Q: What does r²SCAN+rVV10 give for C15H14F2N2O [#18]?
A: The average QTAIM atomic volume of C is 9.8 Å³, the average QTAIM atomic volume of H is 5.9 Å³, the average QTAIM atomic volume of O is 17.2 Å³, the average QTAIM atomic volume of N is 13.4 Å³ and the average QTAIM atomic volume of F is 16.6 Å³.

Q: What does DFT (r2SCAN) give for SrCuZn2 [R-3m]?
A: The average QTAIM atomic volume of Sr is 22.2 Å³, the average QTAIM atomic volume of Cu is 21.6 Å³ and the average QTAIM atomic volume of Zn is 21.3 Å³.

Q: What does DFT (r2SCAN) give for FeNi6Zn2 [#189]?
A: The average QTAIM atomic volume of Fe is 10.0 Å³, the average QTAIM atomic volume of Ni is 11.5 Å³ and the average QTAIM atomic volume of Zn is 11.0 Å³.

Task: estimate the r²SCAN+U result for Ni2PdNpO8 [Cmmm].
Answer: average QTAIM atomic volume of Ni 8.1 Å³, average QTAIM atomic volume of Pd 10.7 Å³, average QTAIM atomic volume of Np 13.7 Å³ and average QTAIM atomic volume of O 11.6 Å³

Q: What does DFT (r2SCAN) give for Ni5Pt6In [#10]?
A: The average QTAIM atomic volume of Ni is 10.2 Å³, the average QTAIM atomic volume of Pt is 17.1 Å³ and the average QTAIM atomic volume of In is 12.6 Å³.

Q: What does r²SCAN+U give for Zn2V3O8 [#12]?
A: The average QTAIM atomic volume of Zn is 9.8 Å³, the average QTAIM atomic volume of V is 6.8 Å³ and the average QTAIM atomic volume of O is 12.3 Å³.

Q: What does r²SCAN+U+rVV10 give for CsTl2MoCl8 [#10]?
A: The average QTAIM atomic volume of Cs is 36.0 Å³, the average QTAIM atomic volume of Tl is 25.6 Å³, the average QTAIM atomic volume of Mo is 13.3 Å³ and the average QTAIM atomic volume of Cl is 29.8 Å³.

Q: What does r²SCAN+U+rVV10 give for C20H28MnNa2O26 [#12]?
A: The average QTAIM atomic volume of Na is 8.7 Å³, the average QTAIM atomic volume of Mn is 10.2 Å³, the average QTAIM atomic volume of H is 2.2 Å³, the average QTAIM atomic volume of C is 7.7 Å³ and the average QTAIM atomic volume of O is 17.7 Å³.

Task: estimate the DFT (r2SCAN) result for SrSnGe [#156].
Answer: average QTAIM atomic volume of Sr 21.1 Å³, average QTAIM atomic volume of Sn 35.4 Å³ and average QTAIM atomic volume of Ge 31.4 Å³

Task: estimate the DFT (r2SCAN) result for Zr3Sn [#63].
Answer: average QTAIM atomic volume of Zr 19.7 Å³ and average QTAIM atomic volume of Sn 30.2 Å³

Q: What does DFT (r2SCAN) give for MgCoRhGa [#216]?
A: The average QTAIM atomic volume of Mg is 4.9 Å³, the average QTAIM atomic volume of Co is 14.7 Å³, the average QTAIM atomic volume of Rh is 20.8 Å³ and the average QTAIM atomic volume of Ga is 13.4 Å³.

Q: What does DFT (r2SCAN) give for Cr2MnPd9 [P4/mmm]?
A: The average QTAIM atomic volume of Cr is 10.7 Å³, the average QTAIM atomic volume of Mn is 10.8 Å³ and the average QTAIM atomic volume of Pd is 16.1 Å³.

Q: What does DFT (r2SCAN) give for LaGe [#63]?
A: The average QTAIM atomic volume of La is 25.4 Å³ and the average QTAIM atomic volume of Ge is 28.5 Å³.

Q: What does DFT (r2SCAN) give for Ca6AgZn [#139]?
A: The average QTAIM atomic volume of Ca is 29.1 Å³, the average QTAIM atomic volume of Ag is 47.1 Å³ and the average QTAIM atomic volume of Zn is 46.8 Å³.

Q: What does DFT (r2SCAN) give for Sc9In2Al [P4/mmm]?
A: The average QTAIM atomic volume of Sc is 16.4 Å³, the average QTAIM atomic volume of In is 40.1 Å³ and the average QTAIM atomic volume of Al is 37.5 Å³.

Task: estimate the DFT (r2SCAN) result for Ba2In3Ga4Ge [#115].
Answer: average QTAIM atomic volume of Ba 27.9 Å³, average QTAIM atomic volume of In 26.8 Å³, average QTAIM atomic volume of Ga 23.4 Å³ and average QTAIM atomic volume of Ge 26.3 Å³

Task: estimate the DFT (r2SCAN) result for Li3LuP2 [#164].
Answer: average QTAIM atomic volume of Li 3.4 Å³, average QTAIM atomic volume of Lu 14.7 Å³ and average QTAIM atomic volume of P 33.9 Å³

Task: estimate the DFT (r2SCAN) result for MgHf2CoIr2Al2 [#115].
Answer: average QTAIM atomic volume of Mg 5.3 Å³, average QTAIM atomic volume of Hf 13.3 Å³, average QTAIM atomic volume of Co 14.7 Å³, average QTAIM atomic volume of Ir 30.8 Å³ and average QTAIM atomic volume of Al 8.5 Å³

Q: What does DFT (r2SCAN) give for Cu2ZrGa [#225]?
A: The average QTAIM atomic volume of Cu is 14.8 Å³, the average QTAIM atomic volume of Zr is 13.6 Å³ and the average QTAIM atomic volume of Ga is 15.8 Å³.

Task: estimate the r²SCAN+U result for Magnéli phase Ti6O11 [P-1].
Answer: average QTAIM atomic volume of Ti 7.3 Å³ and average QTAIM atomic volume of O 12.5 Å³

Task: estimate the r²SCAN+rVV10 result for TlAg2RuCl8 [#10].
Answer: average QTAIM atomic volume of Tl 19.7 Å³, average QTAIM atomic volume of Ag 18.6 Å³, average QTAIM atomic volume of Ru 13.3 Å³ and average QTAIM atomic volume of Cl 26.5 Å³

Q: What does DFT (r2SCAN) give for Mn4Al3 [#12]?
A: The average QTAIM atomic volume of Mn is 15.2 Å³ and the average QTAIM atomic volume of Al is 13.4 Å³.

Task: estimate the r²SCAN+rVV10 result for SbSiTe3 [#148].
Answer: average QTAIM atomic volume of Sb 25.7 Å³, average QTAIM atomic volume of Si 16.4 Å³ and average QTAIM atomic volume of Te 40.0 Å³

Q: What does DFT (r2SCAN) give for Ti2FeNi [#123]?
A: The average QTAIM atomic volume of Ti is 10.0 Å³, the average QTAIM atomic volume of Fe is 16.4 Å³ and the average QTAIM atomic volume of Ni is 16.8 Å³.